Computed values

Formula, Case, Theory, Remark, Result
rutile TiO2 with 2 Y for Ti and 1 O vacancy in 8 formula units, "lowest arrangement found, (110) film at 0% biaxial strain, space group Imm2, the ideal rutile cell's axes a ≤ b", GGA-PBEsol, not checked against measurements; for one orientation of the dopants; undoped rutile TiO2 comes out much too soft; includes local shifts around the defects, mean polar off-centring of titanium along the a axis 0.083 angstrom; mean Ti polar displacement along the b axis 0.083 angstrom; average polar displacement of Ti along c 0.000 angstrom; ionic contribution to the polarization based on formal charges 10.3 μC cm⁻²
(101)-oriented TiO2/HfO2 superlattice in the rutile structure, "1 and 1 cation planes in turn, stress-free, space group Pc, the ideal rutile cell's axes", GGA-PBEsol, not checked against measurements; undoped rutile TiO2 comes out much too soft, mean polar off-centring of titanium along the a axis 0.138 angstrom; mean Ti polar displacement along the b axis 0.000 angstrom; average polar displacement of Ti along c 0.075 angstrom
"(Al + Ta)-doped rutile TiO2 (8-f.u. cell, Ti sites substituted with 1 Al and 1 Ta)", "lowest arrangement found, (110) film at -2% biaxial strain, space group Cm, the ideal rutile cell's axes a ≤ b", LDA, not checked against measurements; for one orientation of the dopants; undoped rutile TiO2 comes out much too soft; includes local shifts around the defects, mean polar off-centring of titanium along the a axis 0.022 angstrom; mean Ti polar displacement along the b axis 0.022 angstrom; average polar displacement of Ti along c 0.025 angstrom
"Sc-substituted rutile TiO2 (8-f.u. supercell, 2 Sc_Ti, 1 oxygen vacancy)", "lowest arrangement found, (110) film clamped to the lattice of RuO2, space group Imm2, the ideal rutile cell's axes a ≤ b", r2SCAN+rVV10, not checked against measurements; for one orientation of the dopants; undoped rutile TiO2 comes out much too soft; includes local shifts around the defects, mean polar off-centring of titanium along the a axis 0.073 angstrom; mean Ti polar displacement along the b axis 0.073 angstrom; average polar displacement of Ti along c 0.000 angstrom; ionic contribution to the polarization based on formal charges 12.0 μC cm⁻²
"anatase TiO2:Sc,F (1 Sc replacing Ti, 1 F replacing O, 8-formula-unit cell)", "lowest arrangement found, stress-free, space group Cmm2, the ideal anatase cell's axes a ≤ b", LDA, not checked against measurements; includes local shifts around the defects, mean polar off-centring of titanium along the a axis 0.000 angstrom; mean Ti polar displacement along the b axis 0.000 angstrom; average polar displacement of Ti along c 0.030 angstrom; ionic contribution to the polarization based on formal charges 3.9 μC cm⁻²
rutile TiO2, "(100) film strained 50% of the way to the lattice of SnO2, space group Pnn2, the ideal rutile cell's axes", r2SCAN+rVV10, not checked against measurements; undoped rutile TiO2 comes out much too soft, mean polar off-centring of titanium along the a axis 0.000 angstrom; mean Ti polar displacement along the b axis 0.000 angstrom; average polar displacement of Ti along c 0.156 angstrom
"Al-substituted rutile TiO2 (8-f.u. supercell, 2 Al_Ti, 1 oxygen vacancy)", "lowest arrangement found, (101) film strained 50% of the way to the lattice of SnO2, space group P1, the ideal rutile cell's axes", LDA, not checked against measurements; undoped rutile TiO2 comes out much too soft; includes local shifts around the defects, mean polar off-centring of titanium along the a axis 0.053 angstrom; mean Ti polar displacement along the b axis 0.050 angstrom; average polar displacement of Ti along c 0.044 angstrom
SrTiO3 perovskite (2 N_O + 1 O vacancy per 8 f.u.), "lowest arrangement found, stress-free, space group Pm, pseudocubic axes a ≤ b ≤ c", r2SCAN+rVV10, not checked against measurements; functionals disagree on whether it's polar; omits the quantum motion that keeps real SrTiO3 non-polar; includes local shifts around the defects, mean polar off-centring of titanium along the a axis 0.000 angstrom; mean Ti polar displacement along the b axis 0.002 angstrom; average polar displacement of Ti along c 0.056 angstrom